Computed values

gas-phase dissociative ionization e⁻ + SiEt2Cl2 → SiEt2Cl + Cl⁺ + 2 e⁻ | r2SCAN-D4//ωB97X-D3(BJ) (remark: not checked against measurements) | thermochemical threshold energy at 0 K 17.87 eV
amorphous In-Ga-Zn oxide (In:Ga:Zn = 5:1:3), Ga atom (bonded to 4 O; 3.13 Å from the defect) at an O vacancy holding one H (charge +1; as H on metal; the missing O was bonded to 2 In and 2 Zn; nearest metals Zn at 1.7 Å, In at 2.5 Å, In at 2.7 Å, Zn at 2.8 Å and Ga at 3.1 Å) | DFT (r2SCAN) (remark: such values missed their lab check; a learned potential made the glass; includes a lasting rearrangement of the glass) | quadrupole coupling C_Q of ⁷¹Ga 11.8 MHz | field-gradient asymmetry η 0.24
excess Cu atom in non-crystalline TeO₂, Fermi level at mid-gap | DD-PBE0 on r2SCAN geometries (remark: not checked against measurements; a learned potential made the glass) | most stable charge state 1 e
hydrogen interstitial defect in a-In-Zn-O, In/Zn = 2/1 | DD-PBE0 (remark: a learned potential made the glass; not checked against measurements; leaves out levels buried in the valence band; some of its traps are shallow in r2SCAN, and may ionise in a larger cell) | standard deviation over sites of the filled Kohn-Sham defect level (charge -1, as a hydroxyl beside two trapped electrons) 0.44 eV
gaseous ZnH(NHtBu) | PBE0-D3(BJ) | dipole moment 0.68 D | HOMO energy -6.12 eV | theoretical HOMO-LUMO gap 5.80 eV | zero-point energy 377.7 kJ/mol | standard entropy at 298 K 378 J/(mol K) | harmonic wavenumber of the strongest infrared band 2018 cm-1
Σ43 (335)[1-10] symmetric tilt grain boundary in rock-salt HfN | DFT (r2SCAN) | radius of the largest interstitial hole, to the nearest nucleus 2.23 Å
Si0.5Ge0.5(100)-(2×1), with one Cl on each dimer atom, reaction SiH3Me → SiH2Me* + H* (SiH3Me = methylsilane), 1.22 nm² cell, gas at 10 Pa | transition-state theory on r2SCAN+rVV10 (remark: this method missed its lab check on sticking probabilities; one random arrangement of the alloy; with estimated vibrations) | log10 of the prefactor of the reaction from the adsorbed state in s⁻¹ (250 °C) 11.0 | log10 of the rate constant of the reaction from the adsorbed state in s⁻¹ (250 °C) -6.3
amorphous In-Ga-Zn oxide (In:Ga:Zn = 1:3:2), O atom (bonded to 2 Ga and 2 Zn; 3.59 Å from the defect) at an O vacancy (charge 0; the missing O was bonded to 2 In and 1 Ga; nearest metals In at 1.6 Å, Ga at 1.9 Å, In at 2.0 Å, Ga at 3.2 Å and Ga at 3.2 Å) | DFT (r2SCAN) (remark: not checked against measurements; a learned potential made the glass; with the core hole its sign may differ) | initial-state O 1s binding-energy shift (relative to its element's mean in the defect-free film) 0.77 eV | initial-state O 1s binding-energy shift (relative to the same atom without the defect) 0.09 eV
a-SiC:H with 42 at.% H (modeled as Si₄₀C₄₄H₆₀), one Xe atom, at one cell's lowest site, centred 2.22 Å from the nearest atom of the undisturbed glass, closest contact Xe to H 2.44 Å | PBE0-D3(BJ) on r2SCAN+rVV10 geometries (remark: not checked against measurements; the glass is a bond-switching model) | solution energy (from the free gas, negative if bound) 0.38 eV
silver at the coincidence-lattice interface of copper (111) with the oxygen-terminated (0001) face of α-quartz SiO₂, one solute atom per 0.66 nm², matched at 4:1 surface cells, rotated by 0°, SiO2 strained by 2.8% and 2.8% | DFT (r2SCAN) (remark: this method missed its lab check; an idealized interface, with no sites tried inside the SiO2; the conductor would break within itself first; the bare oxygen-rich face may have a lower form) | Rice-Wang change in the work of separation per solute atom (negative if embrittling) (solute on the Cu fracture surface) -0.61 eV | change in the work of separation per area (solute on the Cu fracture surface) -0.15 J/m²
TS2 (Hf–O bond cleavage, HfO₂ model cluster Hf(OH)₃-OHf(OH)₃, aqueous F⁻ etchant), 1 further explicit water, etchant at 1 mol/L, a path on which the metal first binds the new group; at this point: H transfer | B3LYP-D4/C-PCM | Hf-O distance (bond to the leaving group) 2.061 Å | magnitude of the imaginary frequency 1294 cm-1
the gas-phase reaction GaH2(SiH3) → GaH2 + SiH3 | ωB97M-V//PBE0-D3(BJ) (remark: not checked against measurements) | bond dissociation enthalpy at 298 K 288.1 kJ/mol | Gibbs energy of reaction at 298 K and 1 bar 248 kJ/mol | Gibbs energy of reaction at 500 K and 1 bar 221 kJ/mol | Gibbs energy of reaction at 700 K and 1 bar 194 kJ/mol